[PBEsol] Co₃Cu₃Al₂ in Amm2, No. 38, -0.75% (001) biaxial strain: cell volume per atom = 11.2 Å^3/atom
[HSEsol] SrAgSb in P-6m2, No. 187, fixed BaAgSb cell: calculated energy band gap = 0.24 eV
[HISS] PdAu₂InBi in P3m1, No. 156: D(E) averaged from about 0.2 eV below to about 0.2 eV above E_F = 0.355 states/eV per atom
[HSE06] RbCdInI4Br2 in C2, -0.75% biaxial strain in the (001) plane: calculated direct gap E_g,dir = 3.061 eV, strain-induced change in total energy = 0.586 meV/atom, mean in-plane stress σ_∥ (positive = tensile) = -0.209 GPa
[GLLB-SC] Li₂HgGeS₂Se₂ in Fmm2, No. 42, +1% (001) biaxial strain: calculated energy band gap = 2.23 eV
[rev-vdW-DF2] MgAl₂GeO₆ in P-3m1, No. 164: heat of formation = -2.63 eV/atom
[PET-OMat-S (machine-learned potential)] Nb₂MnPd₉ in P4/mmm, No. 123: heat of formation = -0.37 eV/atom
[PBEsol] InGa₄P₂As₃ in Imm2, No. 44: calculated energy band gap = 0.44 eV